{"compound": "Ta3NbCo4P4", "space_group": "Pm, monoclinic", "method": "DFT-r2SCAN", "mean Ta–neighbor distance (13 nearest neighbors) [Å]": 2.735, "mean Nb–neighbor distance (13 nearest neighbors) [Å]": 2.741}
{"compound": "TaNbPt2Si2", "space_group": "Pmn21, orthorhombic", "method": "DFT-r2SCAN", "mean Ta–neighbor distance (13 nearest neighbors) [Å]": 2.897}